Task: estimate the WC result for a (010) slab of intermetallic RhCo<sub>4</sub>Pt<sub>3</sub> (C2/m, no. 12) (6.6 Å slab).
Answer: theoretical band gap 0.00 eV

Q: What does SCAN+rVV10 give for intermetallic NbRuNiAl (I-4m2, no. 119) (remark: doubtful: it includes the strain energy of another functional's geometry)?
A: The formation energy is -0.55 eV per atom.

Q: What does PBEsol give for a (100) slab of barium bismuth oxide Ba<sub>4</sub>Bi<sub>2</sub>O (I4mm, no. 107) (5.2 Å slab)?
A: The electron affinity is 1.65 eV.

Q: What does r²SCAN give for a (010) thin film of intermetallic NbW (slab thickness ca. 11 Å, Miller indices {100} in the underlying cubic lattice, Mo substitution at the outermost W positions)?
A: The density of states within about 0.2 eV of the Fermi level is 0.781 states/eV per atom.